Calculated properties

| formula | case | functional | remark | result |
|---|---|---|---|---|
| bilayer of SnSSe (S-Sn-Se from the bottom) in AbC AcB stacking | sites lettered from the bottom, anions in capitals | HSE06 on r2SCAN+rVV10 geometries | not checked against measurements | valence-band maximum (VBM) at Γ vs. vacuum above the slab -6.314 eV; proportion of the valence-band-edge state localised in layer 1 from the bottom 100 %; proportion of the valence-band-edge state localised in layer 2 from the bottom 0.00 %; E_CBM(M) − E_vac (top side) -4.918 eV; contribution of layer 1 from the bottom to the conduction band minimum 10 %; contribution of layer 2 from the bottom to the conduction band minimum 90 % |
| AbC AcB-stacked HfSSe on HfSe2, with HfSSe ordered Se-Hf-S from the bottom | sites lettered from the bottom, anions in capitals, strained to a common lattice | LDA | not checked against measurements; rough, as the gap is nearly or fully closed | VBM relative to the vacuum level above -5.327 eV; CBM vs. vacuum (top surface) -5.242 eV |